compound, symmetry, system, functional, remark, highest optical phonon frequency at Γ [cm⁻¹]
Ti4Pt4GeSi3, I-42m, -, PBEsol, without LO-TO splitting, 366
ordered MgS0.5Se0.5, R-3m, "biaxial ε∥ = -0.5%, (0001) plane", r2SCAN, without LO-TO splitting, 354
Zn2Ge2P3Bi, C2, -, PET-OMAD-S (machine-learned potential), without LO-TO splitting, 353
IrPdCuAl, F-43m, "uniaxial ε_[110] = +1%, ε⊥ = 0", HSE06, without LO-TO splitting, 292
ordered CdS0.75Se0.25, I4/mmm, uniaxial strain ∥ [100]: -1%, r2SCAN, without LO-TO splitting, 247
YPd, Cmcm, "uniaxial ε_[010] = +2.4%, ε⊥ = 0", HSE03, without LO-TO splitting, 153
CdCo2P2, I4/mmm, "+1.5% biaxial strain in the (100) plane, other dimensions held", r2SCAN, without LO-TO splitting, 417
InClBr2, P1, -, PET-MAD-S 1.6+D3(BJ) (machine-learned potential), without LO-TO splitting, 256